First-principles data

Formula & Space group & Case & Functional & Remark & Result \\
\hline
the reaction Hf(cyclo[CCHCHCHCH])Cp(NH)Cl* → Hf(cyclo[CCHCHCHCH])Cp(NH)* + Cl* on Hf/N-terminated HfN(100) & - & - & harmonic transition-state theory on r2SCAN+rVV10//rev-vdW-DF2 & the same calculation in rev-vdW-DF2 missed its lab check on barriers & log10(k1/s⁻¹), forward step, T = 200 °C 1.7; log10(k1/s⁻¹), forward step, T = 300 °C 3.5; log10(k1/s⁻¹), forward step, T = 400 °C 4.7; log10(k_rev/s⁻¹) at 300 °C, per site at unit coverages -1.7 \\
clean (110) facet of RuO2 & - & ordered monolayer of the thiol C6H6S (R-SH → RS* + H*, R = phenyl, H* on a surface anion), surface density 2.55 molecules per nm², 1 in each cell & BEEF-vdW on rev-vdW-DF2 geometries & not checked against measurements; r2SCAN+rVV10's magnetism here may be an artefact & work function of the bare surface 5.78 eV \\
zinc-blende GaP & - & complex formed by Cd on the Ga site and H in an interstitial position, charge state -1, total spin 1/2, approximate point group C3v & PBEsol on HSE06 geometries & this charge is never the stable one & total spin-up minus spin-down population of the Cd atoms 0.14 electrons; total spin-up minus spin-down population of the Ga atoms 0.29 electrons; total spin-up minus spin-down population of the H atoms 0.15 electrons; total spin-up minus spin-down population of the P atoms 0.42 electrons \\
interstitial H in a non-crystalline In-Ga-Zn mixed oxide (In:Ga:Zn = 2:1:3 by moles of metal) & - & model 7 (162 atoms/cell) & DD-PBE0 + transition-state theory with r2SCAN prefactors & a learned potential made the glass; the activation energy is too high, to judge by measurements & lg(D / cm² s⁻¹) at 100 °C, Fermi level at EC, with trapping at charge -1 -21.3; lg(D / cm² s⁻¹) at 200 °C, Fermi level at EC, with trapping at charge -1 -17.1; lg(D / cm² s⁻¹) at 300 °C, Fermi level at EC, with trapping at charge -1 -14.3 \\
a-InGaZnO (In:Ga:Zn = 4:1:1) & - & O atom (neighbours In at 2.19 Å (which has 5 O), In at 2.25 Å (5 O), In at 2.29 Å (5 O), In at 2.32 Å (6 O); 1.68 Å from the defect) at an O vacancy (charge +2; the missing O was bonded to 4 In; nearest metals In at 2.0 Å, In at 2.3 Å, In at 2.5 Å, In at 2.6 Å and In at 3.1 Å) & LAK on r2SCAN geometries & such values missed their lab check; a learned potential made the glass; includes a lasting rearrangement of the glass & ¹⁷O NMR quadrupolar coupling parameter C_Q -0.89 MHz; EFG tensor asymmetry 0.68 \\
monoclinic O2Zr & P21/c, #14 & complex formed by Ca on the Zr site and N on the O site, charge +3, at a 3-fold site of O, C1 symmetry, local vibrational mode: the 3rd highest of 3 & DFT-r2SCAN & the structure may be metastable in r2SCAN & fractional contribution to the kinetic energy of the mode from one oxygen atom located 1.24 Å from the defect nitrogen 0.43; fractional contribution to the kinetic energy of the mode from one oxygen atom located 1.28 Å from the defect nitrogen 0.42; proportion of the vibrational mode's kinetic energy localised on the nitrogen of the defect 0.14 \\
Re & P63/mmc, #194 & tensile loading in the [0001] direction, uniaxial stress state & DFT-r2SCAN & in r2SCAN the structure is unstable, or nearly so, even before it's strained & tensile stress (true) at 15% extension 53.7 GPa; tensile stress (true) at 17.5% extension 56.9 GPa; tensile stress (true) at 20% extension 57.8 GPa; tensile stress (true) at 22.5% extension 57.3 GPa; tensile stress (true) at 25% extension 55.5 GPa \\
bare (100) face of MgO & - & Cl atom (in Cl3Ti; bonded to Ti; Cl-Ti 2.21 Å) of the adsorbed product of the step TiCl4 → TiCl3* + Cl*, θ = 0.71 nm⁻² & r2SCAN ΔSCF on r2SCAN+rVV10 geometries & not checked against measurements; the product may have lower forms & Cl 2p3/2 binding energy minus that of Cl bonded to Ti in gaseous TiCl4 -2.71 eV; ΔBE_initial(Cl 2p3/2) vs. Cl bonded to Ti in TiCl4(g) -1.72 eV; Cl 2p3/2 BE shift due to final-state effects, referenced to Cl bound to Ti in TiCl4 vapor -0.99 eV \\
hexagonal GaN & - & complex formed by In on the Ga site and Mg on the Ga site, charge 0, spin 1/2, about C1 symmetry, nucleus: Mg with 4 N at 2.03 to 2.05 Å, part of the defect, 2.05 Å from the atom with the most spin & PBEsol on HSE06 geometries & may not be the lowest state of this charge; the cell is far too small for this state; not a gapped ground state in this method; sensitive to the k-mesh & CQ(²⁵Mg) 2.07 MHz; net unpaired spin inside the atomic Voronoi polyhedron 0.002 electrons \\
In-Ga-O in the amorphous phase (In:Ga at. ratio 2:1) & - & Ga atom (bonded to 4 O; 3.73 Å from the defect) at an O vacancy holding two H (charge +2; as one H on metal and a hydroxyl; the missing O was bonded to 2 In and 1 Ga; nearest metals Ga at 1.9 Å, In at 2.2 Å, In at 2.2 Å, In at 3.4 Å and In at 3.7 Å) & DFT-r2SCAN & such values missed their lab check; a learned potential made the glass & ⁷¹Ga C_Q 13.2 MHz; EFG tensor asymmetry 0.53 \\
bilayer of MoSSe (S-Mo-Se from the bottom) on MoSSe (Se-Mo-S from the bottom) sliding from AbA BcB to AbA CaC stacking & - & at 4 GPa vertical pressure, sites listed from the bottom up, capitals for anions & DFT (LDA) & not checked against measurements & monolayer 2D elastic constant C11 135.2 N/m; monolayer 2D elastic constant C12 29.4 N/m \\
initially bare monoclinic HfO2(-111), then modified (added HBr: 0.8 per nm²) & - & recoil ejection of Br from the surface, kick along the outward normal to the Br atom, which has 3 Br-Hf bonds to the surface and is outermost, 1.31 nm² cell at 0 K & HSE06 on r2SCAN geometries & not checked against measurements & unrelaxed removal energy of neutral Br (all atoms fixed) 4.90 eV \\
Zn2SnO4 (P4122), with 6.25% of Zn replaced by Ga (1.5 × 10^21 cm^-3) & - & periodically repeated neutral dopants, site with 6 O neighbors and point symmetry 2, r2SCAN lattice constants of the pristine host, no SOC & HSE06 on r2SCAN geometries & this method missed its lab check; another form is close in energy, and other methods may prefer it & calculated electron-induced band gap change in the pristine host (jellium model, equal carrier density) -0.165 eV; absorption-edge blueshift for the pristine host with as many added electrons and a uniform compensating background 1.274 eV; optical effective mass m*_opt of the dopant-free host with as many extra electrons and a uniform neutralizing background 0.440 m_e; unscreened plasma frequency of the undoped host with the same number of electrons in a jellium background 2.20 eV \\
cleavage of B-O in BF2-OSi(OH)3 (cluster model for borosilicate glass) by OH⁻/N(CH3)4⁺ in aqueous media & - & reactants plus 3 explicit H2O, preformed etchant complex conc. 1 M, associative mechanism & ωB97M-V/SMD//B3LYP-D4 & this method missed its lab check & gas-phase electronic term ΔE‡_gas of the Gibbs energy of activation at 25 °C 219.8 kJ/mol; continuum solvation contribution to ΔG‡ at 25 °C -105.1 kJ/mol; contribution of the zero-point energy change to the free energy of activation at 25 °C -17.8 kJ/mol; thermal enthalpy part of the Gibbs energy barrier at 25 °C -4.9 kJ/mol; entropic contribution (−TΔS‡) to the Gibbs free energy of activation at 25 °C 9.9 kJ/mol \\
the reaction Co(CO)4* → Co(CO)3* + CO* on Co/Si-terminated CoSi(100) precovered with 3.4 CO per nm² & - & 1.17 nm² cell & r2SCAN+rVV10//rev-vdW-DF2 & the same calculation in rev-vdW-DF2 missed its lab check on clean surfaces' barriers; it may split as it lands; only an estimate, as no saddle converged; the slab's lower magnetic state isn't used & energy barrier for the surface reaction from the adsorbed initial state 0.19 eV \\
the reaction Rh(Me-amd)(CO)2* → Rh(CH3NC(CH3)NCH2)(CO)2* + H* on Rh(111) precovered with 10.2 H per nm² & - & 1.57 nm² cell, Me-amd: N,N'-dimethylacetamidinate & harmonic transition-state theory on optB88-vdW//rev-vdW-DF2 & the same calculation in rev-vdW-DF2 missed its lab check on clean surfaces' barriers; a ligand is bound by another atom than usual; may be too fast, as any rise to the separated fragments isn't counted & log10(k1/s⁻¹), forward step, T = 200 °C 7.8; log10(k1/s⁻¹), forward step, T = 300 °C 9.0; log10(k1/s⁻¹), forward step, T = 400 °C 9.8 \\
gas-phase ligand exchange between NbH3Cl2 and SiH4 to form NbH4Cl and SiH3Cl & - & - & PBE0-D3(BJ)//ωB97X-D3(BJ) & not checked against measurements; the saddle lies below the separated products & activation enthalpy at 298 K relative to the separated reactants on the singlet surface 57.2 kJ/mol \\
intermediate of the gas-phase ligand exchange Ti(CH3)CpCl2 + Al(CH3)3 → Ti(CH3)2CpCl + Al(CH3)2Cl & - & spin singlet, original and newly formed bonds coexisting & PBE0-D3(BJ)//ωB97X-D3(BJ) & not checked against measurements & relative enthalpy at 298 K (vs. separated reactants) -22.5 kJ/mol \\
single Zn atom on S-deficient freestanding monolayer GaS, one S atom removed from the top surface & - & - & HSE06+rVV10 on r2SCAN+rVV10 geometries & not checked against measurements; a lower state that displaces an atom of the sheet isn't counted & trans-sheet penetration energy barrier measured from the deepest adsorption or binding site 1.50 eV \\
an N vacancy near the interface of Al2SiO5 on GaN(0001) & - & 6.2 Å into the GaN from interface 2, the N face, (000-1), of GaN against Al2SiO5, total charge +1, reaction: the N vacancy + H2 → 2 H on its cations & HISS + transition-state theory with a kT/h prefactor & one path at one site in one model; the H2 is bound to the site; not checked against measurements & log10 of the ZPE-corrected reverse rate constant in s⁻¹ at 125 °C -14.5; log10 of the ZPE-corrected reverse rate constant in s⁻¹ at 400 °C -3.1 \\
amorphous SiOCN with 11 at.% H (Si40O40N18C10H14 model) & - & reaction Si-O + CH3OH → Si-OCH3 + H-O of one molecule with one Si-O bond, post-reaction structure for one scissile bond (1.63 Å, chosen for a low TS), attacked Si center bound to 4 O, leaving-group O to 2 Si at 156° to the scissile bond & r2SCAN+rVV10 & the glass is a bond-switching model & distance between the attacked Si and the leaving O 2.69 angstrom; Si(attacked)–O(molecule) distance 1.62 angstrom; O–H distance (O from the molecule, H the transferred atom) 3.37 angstrom; leaving O–transferred H separation 0.97 angstrom \\
amorphous SiO2 with one OH group to six Si (modelled as Si36O75H6) & - & reaction Si-OH + HBr → Si-Br + H2O of one molecule with one Si-OH bond, at one 1.61 Å bond picked as typical, with the attacked Si bonded to 4 O, and the leaving O to 1 H and 1 Si at an angle of 125° to the bond, at the transition state & r2SCAN+rVV10 & the glass is a bond-switching model; a higher saddle may lie on the way & distance between the attacked Si and the leaving O 1.78 angstrom; Si(attacked)–Br(molecule) distance 2.52 angstrom; Br–H distance (Br from the molecule, H the transferred atom) 2.66 angstrom; leaving O–transferred H separation 0.98 angstrom \\
reaction Al(N(CH3)2)I* → AlI* + N(CH3)2* on Al/Cu-terminated θ-CuAl2(101) & - & - & optB88-vdW//rev-vdW-DF2 & the same calculation in rev-vdW-DF2 missed its lab check & energy barrier for the surface reaction from the adsorbed initial state 0.69 eV \\
Ga-Zn-O in the amorphous phase (Ga:Zn at. ratio 1:5) & - & Zn atom (bonded to 4 O; 3.20 Å from the defect) at an O vacancy holding one H (charge -1; as H on metal; the missing O was bonded to 5 Zn; nearest metals Zn at 2.0 Å, Zn at 2.0 Å, Zn at 2.2 Å, Zn at 2.4 Å and Zn at 2.5 Å) & LAK on r2SCAN geometries & such values missed their lab check; a learned potential made the glass; it may ionize in a larger cell; metals trap two of the electrons, and in HSE06 such forms are almost never as stable as charge +1 & ⁶⁷Zn quadrupole coupling constant (C_Q) -16.9 MHz \\
Cl diffusion along the coincidence interface of Cu(111) with C-terminated 3C-SiC(-1-1-1) & - & 13:9 lattice match, 13.9° rotation, strains of -1.4% and -1.4% in SiC & DFT-r2SCAN & this method missed its lab check; an idealized interface & energy of substitutional Cl relative to the lowest-energy Cl configuration there 0.20 eV; excess energy of the Cl_Cu–V_Cu defect complex over the most favorable Cl state there 0.00 eV \\
all-amorphous HfO2-on-In2O3 stack & - & added F atom (bonded to 3 In at 2.30 to 2.35 Å; 3.3 Å into the amorphous In2O3 from the interface) at an O vacancy with added 2 F (charge 0; 5.5 Å into the amorphous In2O3 from the interface) in a stack & r2SCAN ΔSCF on HSE06 geometries & atoms' shifts narrowly missed their lab check; one small model of the interface; includes a wider rearrangement of the stack & F 1s core-level binding energy referenced to the a-In2O3 VBM (calibrated against one experimental line) 682.10 eV \\
H2O2* → 2 OH* on O-precovered Ir(111) (9.7 O/nm²) & - & 1.03 nm² surface supercell & harmonic transition-state theory on optB88-vdW//rev-vdW-DF2 & the same calculation in rev-vdW-DF2 missed its lab check on clean surfaces' barriers; a structure isn't fully relaxed; the layer rearranges into a higher form than its reference, and a lower one may exist; the search may have missed a lower arrangement of the layer; any barrier to entering the layer is left out & log10 of the reactive uptake coefficient at 300 °C, excluding site blocking by the layer -1.7 \\
B2Zr & P6/mmm, #191 & migration of the Fe interstitial & DFT-r2SCAN & - & Bader atomic charge of iron in the transition-state configuration -0.29 e; magnetic moment of Fe at the transition state 0.56 Bohr magnetons; relaxation volume ΔV_rel at the transition state 16.6 Å^3; minimum Fe-Zr distance at the transition state 1.96 angstrom; minimum Fe-B distance at the transition state 1.98 angstrom \\
beta-N4Si3 & P63/m, #176 & Se on the N site, N 2c site on the threefold axis, -1 charge state, free-carrier scattering neglected, defect concentration 1 × 10²⁰ cm⁻³, directionally averaged & HSE06 (partly with r2SCAN force constants) + T-matrix and Boltzmann transport & the same calculation in r2SCAN missed its lab check on dopants that give free carriers; may not be converged in the phonon mesh; this method makes the pure crystal's conductivity far too high & LTC at 300 K with the defect modelled solely by its mass difference ΔM 110 W/(m·K) \\
bare, unpassivated (0001) surface of the α polymorph of Al2O3 & - & N atom (bonded to 2 C and Ta, and to Al of the surface; N-C 1.48 to 1.49 Å, N-Ta 2.44 Å, N-surface Al 1.94 Å) of intact adsorbed Ta(NMe2)5, θ = 0.73 nm⁻² & PBEsol ΔSCF on r2SCAN+rVV10 geometries & not checked against measurements; partly dissociated, with a bond stretched by over 18%; at best metastable, as a reacted form is lower & N 1s binding energy shift with respect to N bonded to 2 C and Ta in gaseous pentakis(dimethylamido)tantalum, average of 5 such atoms 0.54 eV \\
AlSb & F-43m & Cd on Al's site at the Al core of the 30° Shockley partial, Burgers vector 1/6⟨112⟩, line along ⟨110⟩, glide plane (111), core structure: glide set, with its core atoms paired along the line, one defect per 17.5 Å of line & HSE06 on r2SCAN geometries & the same calculation in r2SCAN missed its lab check in Si; includes the potential of a charged line, which depends on the cell & binding energy to the dislocation (positive = attractive) at a Fermi level 0.28 eV above the VBM 1.06 eV; binding energy to the dislocation (positive = attractive) at a Fermi level 1.35 eV above the VBM 0.12 eV \\
Ti_i in amorphous Si3N4 & - & average of the lowest-energy sites of the cells & DFT-r2SCAN & not checked against measurements; a learned potential made the glass; the guest binds to a flaw of the glass in some cells; charge or spin leaves the guest in some cells & charge-state transition level (3+/2+) referenced to the VBM 0.90 eV; charge-state transition level (2+/+) referenced to the VBM 1.22 eV \\